DFT results

Calculations on Li on Mg's site in MgBe2S3 (Cc) with r2SCAN with HSE06 band edges yield a FWHM at 300 K of the luminescence from electron capture by a centre of charge 0 of 0.44 eV.
With r²SCAN, we obtain for the (111) face of orthorhombic AuNb (Cmme) (top layer Nb, then Au) a work function φ of 4.2 eV.